DFT results

| Compound | Space group | Case | Functional | Remark | Result | experimental value |
|---|---|---|---|---|---|---|
| Au5InGe | P4/mmm | - | HSE06 | - | computed band-gap energy 0.00 eV | - |
| Pd5Au | P4/mmm | - | optB88-vdW | - | mean atomic volume 15.7 Å³ per atom | - |
| Lu6AlGaN2 | Fm-3m | on the lattice of Sc6AlGaN2 | r²SCAN | without LO-TO splitting | maximum zone-center phonon frequency (no LO-TO splitting) 595 cm-1 | - |
| rhombohedral Mg$_3$Zn$_2$S$_3$Se$_2$ | R3m | - | r²SCAN | - | mean atomic volume 22.8 Å³ per atom | - |
| cubic IrPt$_7$ | Fm-3m | - | optB86b-vdW | - | E$_f$ 0.04 eV atom⁻¹ | - |
| Al2PtPd | P4/mmm | - | PBEsol | - | lowest optical-branch frequency at the BZ center (negative for an imaginary mode) 74.81 cm-1 | - |
| rhombohedral Sn$_3$GeSi$_6$ | R3m | - | r²SCAN | without LO-TO splitting | maximum zone-center phonon frequency (no LO-TO splitting) 464 cm-1 | - |
| V3Mo5 | P4/mmm | - | HSE06 | - | E$_f$ -0.15 eV atom⁻¹ | - |
| rhombohedral ZnAl$_4$Sb$_4$S | R3m | shear strain of +3.38% between the [0001] and [1-100] directions | PET-OMat-S (machine-learned potential) | - | energy relative to the unstrained structure 2.200 meV atom⁻¹; σ$_{shear}$ 0.748 GPa | - |
| orthorhombic Cr$_2$PdNi$_3$P$_3$ | Amm2 | - | r²SCAN | - | E$_f$ -0.56 eV atom⁻¹ | - |
| monoclinic BiTeBr | P2$_1$/m | - | GW (G0W0 from PBE) | - | computed direct gap E$_g$,dir 2.105 eV | BiTeBr (P3m1): smallest direct gap = 0.5 eV (295 K, absorption edge) |
| hexagonal MoP | - | shear strain of +3% between the [0001] and [11-20] directions | PET-MAD-S 1.6 (machine-learned potential) | - | energy relative to the unstrained structure 6.119 meV atom⁻¹; σ$_{shear}$ 4.534 GPa | - |
| B2 CoGa | Pm-3m | - | BLYP | - | near-Fermi-level density of states (DOS, window half-width ≈ 0.4 eV) 0.724 states/eV per atom | - |
| monoclinic SrGeSb$_2$O$_8$ | C2/m | - | CAM-B3LYP | - | computed direct gap E$_g$,dir 6.817 eV; VRH shear modulus G 36.89 GPa; VRH Young's modulus 90.18 GPa; Poisson's ratio ν$_H$ in the Hill approximation 0.222; longitudinal sound velocity v$_l$ (polycrystalline) 4.532 km s⁻¹; polycrystalline transverse sound velocity 2.708 km s⁻¹ | - |
| PtSSe | R-3m | +3.6% shear strain between [1-100] and [0001] | r2SCAN+D3(BJ) | - | lowest optical-branch frequency at the BZ center (negative for an imaginary mode) 29.15 cm-1 | - |
| CaNiAsN | P4/nmm | - | PBEsol | - | near-Fermi-level density of states (DOS, window half-width ≈ 0.2 eV) 0.429 states/eV per atom; VRH shear modulus G 51.51 GPa; VRH Young's modulus 133.9 GPa; elastic stiffness c11 156.4 GPa; elastic stiffness c12 71.84 GPa; elastic stiffness c13 84.39 GPa | - |
| orthorhombic WPdNi | Cmcm | - | r²SCAN | - | lowest optical-branch frequency at the BZ center (negative for an imaginary mode) 77.91 cm-1 | - |
| CaIn2PbBr6 | R3 | - | rev-vdW-DF2 | - | directionally averaged hole effective mass (harmonic mean) 2.412 m₀ | - |
| rhombohedral Al$_3$B$_2$As$_5$ | R3m | - | PBEsol | - | E$_f$ -0.05 eV atom⁻¹ | - |
| rhombohedral Cd$_2$Zn$_2$S$_3$Te | R3m | -1% (0001) biaxial strain | Stillinger-Weber (force field) | - | mean atomic volume 23.8 Å³ per atom | - |
| orthorhombic Ti$_4$ZnPd | Cmmm | - | LAK | doubtful: the average over energy may be far from the value at the Fermi level itself, and can even change the other way | near-Fermi-level density of states (DOS, window half-width ≈ 0.2 eV) 0.481 states/eV per atom | - |
| orthorhombic GaAl$_3$N$_2$P$_2$ | Cmm2 | - | PBEsol | - | lowest optical-branch frequency at the BZ center (negative for an imaginary mode) 144.5 cm-1 | - |
| orthorhombic Mg$_2$ZrO$_4$ | Pbam | - | r2SCAN+D3(BJ) | - | mean high-frequency relative permittivity 3.560; mean long-wavelength refractive index 1.887 | - |
| orthorhombic Ca$_4$Ag$_3$AuP$_4$ | Imm2 | - | SevenNet-l3i5 (machine-learned potential) | - | mean atomic volume 21.3 Å³ per atom | - |
| rhombohedral RbCO$_3$ | R-3c | -3.6% (11-20) biaxial strain | r²SCAN | - | lowest optical-branch frequency at the BZ center (negative for an imaginary mode) -33.84 cm-1 | - |
| orthorhombic Cs$_2$H$_2$FCl$_3$ | Fmm2 | uniaxial strain ∥ [100]: +1.2% | r²SCAN | - | energy relative to the unstrained structure 0.170 meV atom⁻¹; uniaxial normal stress (compression negative) 0.162 GPa | - |
| orthorhombic Sc$_2$ZnAl | Cmmm | - | r²SCAN | - | unit-cell parameter a 4.701 Å; cell length b 4.704 Å; cell parameter along the c axis 6.821 Å; calculated density 4.013 g/cm^3; mean distance to the closest neighbouring atom 2.888 Å; mean interatomic distance between zinc and its 8 nearest neighbouring atoms 2.872 Å | - |
| tetragonal Hg$_2$CuSbS$_4$ | I-42m | - | PET-OMAD-S (machine-learned potential) | - | E$_f$ -0.15 eV atom⁻¹ | - |
| triclinic SrCuAgSnSSe$_3$ | P1 | - | M08-SO | - | computed band-gap energy 3.25 eV | - |
| tetragonal CaAlIn | I4/mmm | - | HSE06 | - | computed band-gap energy 0.00 eV | - |
| Ag2Cu5 | I4/mmm | - | MACE-MPA-0 (machine-learned potential) | - | elastic stiffness c44 60.29 GPa; Poisson's ratio ν$_H$ in the Hill approximation 0.372; longitudinal sound velocity v$_l$ (polycrystalline) 4.064 km s⁻¹; polycrystalline transverse sound velocity 1.834 km s⁻¹; Debye temperature from elastic constants 256.8 K | - |
| IrCu2 | P-3m1 | - | vdW-DF-C09 | - | mean atomic volume 12.6 Å³ per atom | - |